DFT results

trigonal HfMoN2 in P3, neutral vacant Mo site (VMo) (3-fold site), periodic cell with 36 atoms; r²SCAN; average nearest-neighbor outward relaxation at the defect site 0.049 Å; largest atomic shift in the host crystal 0.074 Å
Ga3AlP4 in Pmm2, neutral Al-on-Ga antisite (site 2 of 2), 32-atom cell; PBEsol; average nearest-neighbor outward relaxation at the defect site 0.006 Å; largest atomic shift in the host crystal 0.007 Å
rhombohedral ZrSiC2 in R3m, neutral Zr-on-Si antisite (ZrSi), periodic cell with 28 atoms; PBEsol; average nearest-neighbor outward relaxation at the defect site 0.220 Å; largest atomic shift in the host crystal 0.223 Å
NbWS2Se2 in P3m1, neutral S vacancy (next to 3 W), 24-atom cell; PBE+D3(BJ); average nearest-neighbor outward relaxation at the defect site -0.035 Å; largest atomic shift in the host crystal 0.041 Å
rhombohedral SiSn in R3m, neutral vacant Sn site (VSn) (next to 1 Si and 3 Sn), periodic cell with 32 atoms; PBE; average nearest-neighbor outward relaxation at the defect site -0.475 Å; largest atomic shift in the host crystal 0.616 Å
orthorhombic SnGe3 in Fmm2, neutral Sn-on-Ge antisite (SnGe) (next to 2 Ge and 2 Sn), periodic cell with 32 atoms; r²SCAN; average nearest-neighbor outward relaxation at the defect site 0.131 Å; largest atomic shift in the host crystal 0.155 Å
Sn3Ge3Si4 in Cm, neutral Sn vacancy (next to 3 Ge and 1 Si), 30-atom cell; PBEsol; average nearest-neighbor outward relaxation at the defect site -0.642 Å; largest atomic shift in the host crystal 0.687 Å
tetragonal SnSi7Ge8 in I-4m2, neutral Sn-on-Ge antisite (SnGe) (next to 3 Si and 1 Sn), periodic cell with 32 atoms; r²SCAN; average nearest-neighbor outward relaxation at the defect site 0.121 Å; largest atomic shift in the host crystal 0.125 Å
rhombohedral Cd2PCl in R3m, neutral Cl-on-P antisite (ClP), periodic cell with 28 atoms; PBEsol; average nearest-neighbor outward relaxation at the defect site -0.032 Å; largest atomic shift in the host crystal 0.558 Å
rhombohedral MgZn5O6 in R3, neutral vacant O site (VO) (site 3 of 4), periodic cell with 24 atoms; PBE; average nearest-neighbor outward relaxation at the defect site -0.192 Å; largest atomic shift in the host crystal 0.254 Å
tetragonal FeCo2PtNi4 in P-4m2, neutral vacant Pt site (VPt), periodic cell with 32 atoms; PBEsol; average nearest-neighbor outward relaxation at the defect site -0.058 Å; largest atomic shift in the host crystal 0.065 Å
C15 HfCo2 in Fd-3m, neutral vacant Co site (VCo), periodic cell with 24 atoms; PBE; average nearest-neighbor outward relaxation at the defect site -0.034 Å; largest atomic shift in the host crystal 0.034 Å